DFT results

Li5ReO6 in C2/m, No. 12 by DD-r2SCANH with spin-orbit coupling => theoretical VBM–CBM gap 4.43 eV
Y2O2S (yttrium oxysulfide) in P6_3/mmc, No. 194 by r2SCAN => ε_inf 4.73, frequency of the lowest Γ-point optical mode 73 1/cm, frequency of the highest optical mode at the Γ point (LO–TO splitting included) 565 1/cm
LiPbF3 in R-3c by r2SCAN => theoretical density 7.59 g/cc, energy of cohesion 4.19 eV atom⁻¹
NaSrTi2VSiO10 in C2, No. 5 by r2SCAN => shear elastic modulus 43 GPa, modulus of elasticity in tension 113 GPa
CdGeS3 in I-42d, No. 122 by HSE06 => theoretical VBM–CBM gap 3.13 eV
LiMoO2(AsO4) in Pna2_1, No. 33 by r2SCAN => theoretical density 3.59 g/cc, energy relative to competing phases 32 meV/atom, energy of cohesion 4.86 eV atom⁻¹
Al2BP3O12 in C2, No. 5 by HSE06 => theoretical direct gap Eg^dir 8.10 eV
MgAl3ZrN5 in R3m, No. 160 by r2SCAN => theoretical density 3.91 g/cc, energy relative to competing phases 88 meV/atom, energy of cohesion 5.75 eV atom⁻¹
Sr2IrN2 in I4/mmm, No. 139 by r2SCAN => theoretical VBM–CBM gap 0.00 eV
SrBeAsP in P2_1/m, No. 11 by r2SCAN => theoretical density 4.21 g/cc, energy relative to competing phases 27 meV/atom, energy of cohesion 3.81 eV atom⁻¹, N(EF) 0.01 per eV per atom
Al2O3 in Pna21 by r2SCAN, of the electrons alone, at long wavelengths => refr. index 1.740, Δn 0.010 [experimental value: Al2O3 (phase not stated): refractive index 1.755 (at 1030 nm); Al2O3 (sapphire, R-3c): size of the birefringence 0.008 (single crystal, at 1053 nm)]
tetragonal samarium oxyfluoride by r2SCAN => formation energy -4.14 eV atom⁻¹